| compound | space group | case | theory | remark | result |
|---|---|---|---|---|---|
| clean Co(0001) | - | surface Co atom (bonded to 9 Co, and to Cl of the adsorbate; 0.1 Å above the adsorbate-free surface's top heavy atom; one of 4 alike) beside reacted WOCl4 (split into Cl3OW (on Co) and Cl (on Co)), surface coverage 1.19 nm⁻² | RPBE ΔSCF on r2SCAN+rVV10 geometries | its lab check passed, but had no case like this; its calibration, in a metal, may not carry over; other products may be lower; about the mean of a spin-split line | E_B(Co 2p3/2) (E_F = 0, calibrated to one experimental line) 778.10 eV |
| 4H-carborundum | - | complex formed by a Be dopant on a Si site and a P dopant on a C site, 4H polytype, charge +1, on the Si site with 4 C at 1.89 to 1.90 Å and the C site with 4 Si at 1.89 Å, atom: Si with 3 C at 1.85 to 1.88 Å and 1 P at 2.19 Å, 2.2 Å from the defect | r2SCAN meta-GGA | the ground state's spin is unsure | Si Bader charge q (ground state) 2.64 e; Si Bader charge variation ΔQ with respect to the perfect lattice -0.09 e |
| reaction cyclo[CH(Si)CHCHCHCH]* → (Cp)* + Si* on Si-terminated Mo5Si3(110) | - | - | RPBE//rev-vdW-DF2 | - | energy barrier for the surface reaction from the adsorbed initial state 0.85 eV |
| α-quartz GeO2 | P3121 | N on O's site next to N on O's site, in its lowest form at each charge | DD-r2SCAN | not checked against measurements | P_min (q = 0), lowest principal value of the elastic dipole tensor P_ij (P > 0 for expansion) -13.5 eV; median of the three elastic dipole tensor eigenvalues for the defect with charge 0 (positive when the crystal tends to expand) -3.7 eV; highest principal component of the elastic dipole tensor, P_max (charge state 0, positive for expansion of the host) 4.0 eV |